Calculated properties

Calculations on Zr(NMe2)4 adsorbed on TiN(111), with a full layer of O in the places of the next N, and H on one O in three (coverage 0.62 per nm², reacted: ZrC8H26N4 (with H2 from the surface, on O)) with r2SCAN+rVV10 (remark: not checked against measurements; an idealized termination; other products may be lower) yield an adsorption energy with surface reaction, referenced to the gas-phase molecule (exothermic negative) of -3.80 eV.
With HSE06-D3//r2SCAN+rVV10, we obtain for CH2/H/Si0.5Ge0.5(100)-(2×1) with 1 ML H, i.e. one H per surface dimer atom (coverage 0.82 per nm², reacted: CH3 (with H from the surface, on Si)) (remark: not checked against measurements; one random arrangement of the alloy; other products may be lower) an adsorption energy with surface reaction, referenced to the gas-phase molecule (exothermic negative) of -4.99 eV.
With RPBE-D3//r2SCAN+rVV10, we obtain for AlCl3 on F/H-terminated GaN(10-10) (one F atop every surface Ga, one H atop every surface N) (coverage 1.01 per nm², reacted: split into AlFCl2 (with F from the surface, on F) and Cl (on Ga), 1 Al-Cl bond opened) (remark: not checked against measurements; counts from the monomer, though the vapour can be largely dimers; other products may be lower) an adsorption energy with surface reaction, referenced to the gas-phase molecule (exothermic negative) of -1.97 eV.
Calculations on acetic acid adsorbed on Si(100)-(2×1), with one NH2 and one H on each dimer, and every NH2 on the same side of the row (coverage 0.85 per nm², reacted: 1 of its O on 1 Si, 1 of its C on 1 Si, inserted into a surface bond, and in the surface 1 Si-Si bond opened) with RPBE-D3//r2SCAN+rVV10 (remark: not checked against measurements; other products may be lower) yield an adsorption energy with surface reaction, referenced to the gas-phase molecule (exothermic negative) of -0.49 eV.
Calculations on HfCp(NMe2)3 adsorbed on bare RuO2(110) (coverage 0.85 per nm², reacted: its Hf on 3 O and 1 Ru, 2 of its N on 1 Ru, rearranged, and in the adsorbate 5 Hf-C bonds opened and 1 C-N bond formed) with r2SCAN+rVV10 (remark: this method missed its lab check; the slab's magnetism is unchecked; the slab's magnetism is probably much exaggerated; other products may be lower) yield an adsorption energy with surface reaction, referenced to the gas-phase molecule (exothermic negative) of -4.91 eV.
With HSE06-D3//r2SCAN+rVV10, we obtain for Cl2 adsorbed on α-cristobalite SiO2(101) with 2.4 OSiMe3 and 2.4 OH per nm² (coverage 0.61 per nm², reacted: split into CH3Cl (with CH3 from the surface, unbound) and Cl (on Si), 1 Cl-Cl bond opened) (remark: not checked against measurements; one of several forms of this termination; other products may be lower) an adsorption energy with surface reaction, referenced to the gas-phase molecule (exothermic negative) of -2.65 eV.
Calculations on AlMe3 adsorbed on bare CoSi2(111), ending in a Si-Co-Si trilayer (coverage 0.91 per nm², reacted: split into AlCH3 (on Co and Si) and 2 × CH3 (on Si), 2 Al-C bonds opened) with r2SCAN+rVV10 (remark: not checked against measurements; counts from the monomer, though the vapour can be largely dimers; other products may be lower) yield an adsorption energy with surface reaction, referenced to the gas-phase molecule (exothermic negative) of -3.44 eV.
Calculations on SiH3(NEt2) adsorbed on Ir(111), with a quarter layer of O in fcc hollows (2×2) (coverage 0.98 per nm², reacted: split into SiC4H11N (on Ir and O), OH (with O from the surface, unbound) and H (on Ir), 2 Si-H bonds opened) with vdW-DF2 (remark: not checked against measurements; other products may be lower) yield an adsorption energy with surface reaction, referenced to the gas-phase molecule (exothermic negative) of -2.91 eV.
Calculations on HF on hydroxylated h-La2O3(0001) (10.0 OH/nm²) (coverage 0.83 per nm², reacted: split into F (on La) and H (on O), 1 F-H bond opened) with rev-vdW-DF2//r2SCAN+rVV10 (remark: not checked against measurements; one of several forms of this termination; the surface is metastable, as it has a lower form; other products may be lower) yield an adsorption energy with surface reaction, referenced to the gas-phase molecule (exothermic negative) of -1.62 eV.
Calculations on XeF2 adsorbed on Mo(110), with half a layer of O in threefold hollows (2×1) (coverage 0.89 per nm², reacted: split into Xe (unbound) and 2 × F (on Mo), 2 Xe-F bonds opened) with vdW-DF2 (remark: not checked against measurements) yield an adsorption energy with surface reaction, referenced to the gas-phase molecule (exothermic negative) of -6.21 eV.
Calculations on MoO2Cl2/W(110), clean surface (coverage 0.88 per nm², reacted: split into MoO2Cl (on W) and Cl (on W), 1 Mo-Cl bond opened) with vdW-DF2 (remark: the same calculation in r2SCAN+rVV10 missed its lab check; other products may be lower) yield an adsorption energy with surface reaction, referenced to the gas-phase molecule (exothermic negative) of -3.73 eV.
Calculations on CO on bare alpha-MoO3(010) (coverage 0.77 per nm², reacted: CO2 (with O from the surface, unbound)) with ωB97M-V//r2SCAN+rVV10 (remark: other products may be lower) yield an adsorption energy with surface reaction, referenced to the gas-phase molecule (exothermic negative) of -0.18 eV.